{"compound": "hexagonal TeZn", "space_group": "P6₃mc", "system": "+1.12% shear deformation between [1-100] and [11-20]", "method": "PET-OMat-S (machine-learned potential)", "energy difference ΔE with respect to the unstrained lattice [meV atom⁻¹]": 0.204, "tangential stress [GPa]": 0.209}
{"compound": "2H-CSi", "space_group": "P6₃mc", "system": "+2.4% shear deformation between [11-20] and [1-100]", "method": "AM05", "energy difference ΔE with respect to the unstrained lattice [meV atom⁻¹]": 3.648, "tangential stress [GPa]": 4.714}
{"compound": "CaCl₂N₂", "space_group": "C2/m", "system": "under biaxial strain of +2.4% in the (001) plane, other dimensions fixed", "method": "rVV10", "energy difference ΔE with respect to the unstrained lattice [meV atom⁻¹]": 3.524, "average in-plane normal stress (+ tensile, − compressive) [GPa]": 0.876}
{"compound": "2H-AgAlO₂", "system": "biaxially strained by +1.5% in the (11-20) plane", "method": "r²SCAN+D3(BJ)", "energy difference ΔE with respect to the unstrained lattice [meV atom⁻¹]": 6.677, "average in-plane normal stress (+ tensile, − compressive) [GPa]": 6.363}
{"compound": "AlCdInSe₃Te", "space_group": "P1", "system": "uniaxially strained by +3.6% along [100], zero transverse strain", "method": "PBEsol", "energy difference ΔE with respect to the unstrained lattice [meV atom⁻¹]": 5.002, "longitudinal stress in uniaxial tension (+) or compression (−) [GPa]": 1.542}
{"compound": "ordered Mg₀.₂₅Hg₀.₂₅Zn₀.₅S", "space_group": "R3m", "system": "biaxially strained by -2.4% in the (0001) plane", "method": "r²SCAN", "energy difference ΔE with respect to the unstrained lattice [meV atom⁻¹]": 9.504, "average in-plane normal stress (+ tensile, − compressive) [GPa]": -2.976}
{"compound": "BiIn₄Sb₃", "space_group": "P-43m", "system": "biaxially strained by +3% in the (001) plane", "method": "BEEF-vdW", "energy difference ΔE with respect to the unstrained lattice [meV atom⁻¹]": 8.860, "average in-plane normal stress (+ tensile, − compressive) [GPa]": 1.222}
{"compound": "ordered CdI₁.₅Cl₁.₅", "space_group": "C2", "system": "biaxially strained by +3% in the (001) plane", "method": "PET-OMAD-S (machine-learned potential)", "remark": "doubtful: it relaxed to a cell whose proportions differ from the given one's by over 8%", "energy difference ΔE with respect to the unstrained lattice [meV atom⁻¹]": 0.993, "average in-plane normal stress (+ tensile, − compressive) [GPa]": 0.134}